compound & space group & system & functional & remark & result \\
\hline
delafossite AgFeO2 & R-3m & - & Boltzmann equation in r2SCAN+U & without scattering by spins & κ_lat anisotropy ratio (max/min) at 300 K from BTE calculations using r2SCAN with a Hubbard U correction 1.55; lowest directional κ_L at 300 K (r2SCAN+U, phonon BTE) 17.25 W m-1 K-1; average lattice thermal conductivity at 300 K (r2SCAN+U) 20.43 W m-1 K-1 \\
Gd3GaO6 & Cmc21 & (110) surface & r²SCAN & - & IP 5.35 eV \\
(1 3 0)-oriented HfCu surface & Cmcm & - & r2SCAN+rVV10 & - & work function 4.17 eV \\
ZrTi2N & Cmmm & - & linear response in r2SCAN & - & electron-phonon coupling constant 0.23 \\